Calculated properties

HSE06//r²SCAN+rVV10 predicts that the reaction HF(g) → HF(surface, split or whole) on Si(111):H with one H on every top-layer Si atom, after uptake of 1.7 HF per nm² (1.15 nm² cell) (remark: r2SCAN+rVV10 missed its lab check on metals; a rebuilt layer, which a real surface needn't reach) has an average reaction energy from zero to this coverage of -0.72 eV and a mean differential reaction energy over the coverage step from 0.9 per nm² to this coverage of -1.19 eV.